compound; symmetry; system; theory; remark; result
clean RuAl(110) slab; -; "F atom (bonded to C; one of 2 alike) of intact adsorbed CF3, surface coverage 1.00 nm⁻²"; RPBE ΔSCF on r2SCAN+rVV10 geometries; "its lab check passed, but had no case like this; at best metastable, as a reacted form is lower"; BE(F 1s) relative to the Fermi edge with single-line experimental calibration 686.03 eV
HBr on N-precovered Mo(110) (8.0 N/nm²); -; cell cross-section 1.12 nm^2; rev-vdW-DF2; -; "q_Bader(ads) 0.03 e; adsorbate-induced work function change -0.07 eV; highest harmonic wavenumber of the adsorbate 2364 1/cm"
orthorhombic PdSi; -; -; DFT (r2SCAN); not checked against measurements; "Fermi surface area (both spin channels included) 22.2 Å⁻²; average Fermi velocity 8.41 ×10⁵ m/s; DOS at EF 0.250 states/(eV atom)"
HCN adspecies on the Si termination of Mo5Si3(110); -; -; optB88-vdW//rev-vdW-DF2; the same calculation in rev-vdW-DF2 missed its lab check; "adsorption energy E_ads (negative = bound) -1.55 eV; reaction energy to form it from the gases CH4, NH3 and H2 1.54 eV"
the reaction Rh(MeCp)(chd)* + O* → Rh(cyclo[CH2CHCHCHCHCH])(MeCp)* + OH* on Rh(211); -; chd: 1,3-cyclohexadiene; harmonic transition-state theory on rev-vdW-DF2; this method missed its lab check on barriers; "log10 of the site-normalized forward rate constant in s⁻¹ at unit coverages, 200 °C 1.4; log10 of the site-normalized forward rate constant in s⁻¹ at unit coverages, 300 °C 3.5; log10 of the site-normalized forward rate constant in s⁻¹ at unit coverages, 400 °C 4.9"
transition state of the gas-phase ligand exchange Ir(acac)(CO)2 + SiH3N(CH3)2 → Ir(N(CH3)2)(CO)2 + SiH3OC(CH3)(CHC(CH3)(O)); -; "singlet path, step 2 of 2; acac: acetylacetonate"; ωB97X-D3(BJ); -; "distance between the Si and O atoms that become bonded in the reaction 1.72 Å; Mayer bond order (MBO) of the Si–O bond created during the reaction 0.93"
Al; Fm-3m; cleavage along a (111) plane doped with Pt at Al sites, 1 Pt per 4 primitive in-plane unit cells (planar density 3.63 × 10¹⁴ cm⁻²), electrically neutral cell, fracture plane between layers initially 2.30 Å apart; DFT (r2SCAN); -; "normal traction Tn at rigid opening δ = 0.25 Å 12.4 GPa; normal traction Tn at rigid opening δ = 0.45 Å 15.0 GPa; normal traction Tn at rigid opening δ = 0.65 Å 14.0 GPa; normal traction Tn at rigid opening δ = 0.9 Å 10.9 GPa; normal traction Tn at rigid opening δ = 1.4 Å 5.89 GPa; normal traction Tn at rigid opening δ = 2.2 Å 2.44 GPa"
gas-phase I⁺ formation via e⁻ + HfI → Hf + I⁺ + 2e⁻; -; -; PBE0-D3(BJ)//ωB97X-D3(BJ); "not checked against measurements; includes a large, rough spin-orbit shift; an atom's spin-orbit lowering may be too small"; minimum energy thermochemically required for the reaction at 0 K 13.82 eV